DFT results

1. low-density amorphous structure of InGaZnO4 at 5.53 grams per cubic centimetre, O atom (bonded to 1 In and 2 Ga; 3.89 Å from the defect) at an O vacancy holding one H (charge -1; as H on metal; the missing O was bonded to 1 In, 1 Ga and 2 Zn; nearest metals Ga at 1.9 Å, Zn at 2.0 Å, In at 2.2 Å, Zn at 2.7 Å and Ga at 3.5 Å): HSE06 on r²SCAN geometries (remark: such values missed their lab check; a learned potential made the glass; it may ionize in a larger cell; metals trap two of the electrons, and in HSE06 such forms are almost never as stable as charge +1) ¹⁷O quadrupolar coupling constant C_Q 5.85 MHz